## *Ti(NH)I3 + *H → *Ti(NH)I2 + *HI on the mixed N/Ti-terminated TiN(100) surface
harmonic transition-state theory on optB88-vdW//rev-vdW-DF2 results
remark: the same calculation in rev-vdW-DF2 missed its lab check on barriers; only an estimate, as no saddle converged
log10 of the forward rate constant in s⁻¹ (200 °C, per site at unit coverages): -4.3
log10 of the forward rate constant in s⁻¹ (300 °C, per site at unit coverages): -1.3
log10 of the forward rate constant in s⁻¹ (400 °C, per site at unit coverages): 0.9
log10 of the backward rate constant in s⁻¹ (300 °C, per site at unit coverages): 12.2

## the reaction CH3NH2* → CH2NH2* + H* on Si-terminated C49-TiSi2(021) (axes a < c < b)
harmonic transition-state theory on rev-vdW-DF2 results
remark: this method missed its lab check on barriers
log10 of the forward rate constant in s⁻¹ (200 °C): 1.0
log10 of the forward rate constant in s⁻¹ (300 °C): 2.8
log10 of the forward rate constant in s⁻¹ (400 °C): 4.1
log10 of the backward rate constant in s⁻¹ (300 °C, per site at unit coverages): -0.8
log10 of the reaction probability per collision from the gas (300 °C): -5.4

## Ru(C2H5)(ads) → Ru(C2H4)(ads) + H(ads) on the Ru(10-11) surface
harmonic transition-state theory on rev-vdW-DF2 results
remark: this method missed its lab check on barriers; the barrier may be too low, as DFT didn't follow the whole path
log10 of the forward rate constant in s⁻¹ (200 °C): 10.3
log10 of the forward rate constant in s⁻¹ (300 °C): 10.6
log10 of the forward rate constant in s⁻¹ (400 °C): 10.9
log10 of the backward rate constant in s⁻¹ (300 °C, per site at unit coverages): 7.6

## Al(CH2CHCH2)(C2H5)2* dissociation into Al(C2H5)2* and CH2CHCH2* on the Al/Co-terminated CoAl(110) surface
harmonic transition-state theory on rev-vdW-DF2 results
remark: this method missed its lab check on barriers; a bond is so stretched that an adsorbate may be little more than its pieces; the saddle has no imaginary mode on a rigid slab
log10 of the forward rate constant in s⁻¹ (200 °C): 11.4
log10 of the forward rate constant in s⁻¹ (300 °C): 11.6
log10 of the forward rate constant in s⁻¹ (400 °C): 11.8

## reaction of adsorbed Al(CH3CH(CH2)CH3)2 with adsorbed TiF4 to form adsorbed Al(CH3CH(CH2)CH3)2F and TiF3 on the Al-terminated (110) surface of γ-TiAl
harmonic transition-state theory on rev-vdW-DF2 results
remark: this method missed its lab check on barriers; no saddle was found on the path
log10 of the forward rate constant in s⁻¹ (200 °C, per site at unit coverages): 8.2
log10 of the forward rate constant in s⁻¹ (300 °C, per site at unit coverages): 9.2
log10 of the forward rate constant in s⁻¹ (400 °C, per site at unit coverages): 9.9
log10 of the backward rate constant in s⁻¹ (300 °C, per site at unit coverages): 12.9

## CH3CH2CH2CH* dissociation to CH3CH2CH2C* + H* over the Ru/Si-terminated CsCl-type RuSi(110) slab
harmonic transition-state theory on r2SCAN+rVV10//rev-vdW-DF2 results
remark: the same calculation in rev-vdW-DF2 missed its lab check on barriers
log10 of the forward rate constant in s⁻¹ (200 °C): 11.5
log10 of the forward rate constant in s⁻¹ (300 °C): 11.8
log10 of the forward rate constant in s⁻¹ (400 °C): 12.0
log10 of the backward rate constant in s⁻¹ (300 °C, per site at unit coverages): 10.0

## the reaction BH2I* → BHI* + H* on Mo(321)
harmonic transition-state theory on RPBE//rev-vdW-DF2 results
log10 of the forward rate constant in s⁻¹ (200 °C): 7.2
log10 of the forward rate constant in s⁻¹ (300 °C): 8.3
log10 of the forward rate constant in s⁻¹ (400 °C): 9.0
log10 of the backward rate constant in s⁻¹ (300 °C, per site at unit coverages): 8.2
log10 of the reaction probability per collision from the gas (300 °C): 0.0

## CCCC(C)O* → CCCCC* + O* on the Al-terminated θ-CuAl2(001) surface
harmonic transition-state theory on rev-vdW-DF2 results
remark: this method missed its lab check on barriers; the surface itself rearranges
log10 of the forward rate constant in s⁻¹ (200 °C): 6.4
log10 of the forward rate constant in s⁻¹ (300 °C): 7.6
log10 of the forward rate constant in s⁻¹ (400 °C): 8.5
log10 of the backward rate constant in s⁻¹ (300 °C, per site at unit coverages): -5.7

## the reaction cyclo[CH(CH3)CH2CH2CH2CH2]* → cyclo[C(CH3)CH2CH2CH2CH2]* + H* on Ir(111)
harmonic transition-state theory on rev-vdW-DF2 results
remark: this method missed its lab check on barriers
log10 of the forward rate constant in s⁻¹ (200 °C): 4.8
log10 of the forward rate constant in s⁻¹ (300 °C): 6.2
log10 of the forward rate constant in s⁻¹ (400 °C): 7.1
log10 of the backward rate constant in s⁻¹ (300 °C, per site at unit coverages): 6.4
log10 of the reaction probability per collision from the gas (300 °C): -3.6

## reaction Rh(EtCp)(cod)* + O* → Rh(cod)* + cyclo[C(CH2CH3)(O)CHCHCHCH]* on Rh(111), cod: 1,5-cyclooctadiene
harmonic transition-state theory on optB88-vdW//rev-vdW-DF2 results
remark: the same calculation in rev-vdW-DF2 missed its lab check on barriers; the path may rise further; only an estimate, as no saddle converged
log10 of the forward rate constant in s⁻¹ (200 °C, per site at unit coverages): 5.0
log10 of the forward rate constant in s⁻¹ (300 °C, per site at unit coverages): 6.3
log10 of the forward rate constant in s⁻¹ (400 °C, per site at unit coverages): 7.2
log10 of the backward rate constant in s⁻¹ (300 °C, per site at unit coverages): -2.6

## elementary step Ta(CH3O)2(NH)(ad) → Ta(CH3O)(NH)(ad) + CH3O(ad) on ε-TaN(10-11) terminated by N atoms
harmonic transition-state theory on RPBE//rev-vdW-DF2 results
remark: an earlier saddle may be higher
log10 of the forward rate constant in s⁻¹ (200 °C): 0.6
log10 of the forward rate constant in s⁻¹ (300 °C): 2.9
log10 of the forward rate constant in s⁻¹ (400 °C): 4.4
log10 of the backward rate constant in s⁻¹ (300 °C, per site at unit coverages): 2.7

## elementary step AlH(CH3)2Br* + * → AlH(CH3)Br* + CH3* on Al-terminated Al3Ta(110)
harmonic transition-state theory on optB88-vdW//rev-vdW-DF2 results
remark: the same calculation in rev-vdW-DF2 missed its lab check on barriers; the barrier may be too low, as DFT didn't follow the whole path
log10 of the forward rate constant in s⁻¹ (200 °C): 4.2
log10 of the forward rate constant in s⁻¹ (300 °C): 5.4
log10 of the forward rate constant in s⁻¹ (400 °C): 6.3
log10 of the backward rate constant in s⁻¹ (300 °C, per site at unit coverages): 3.0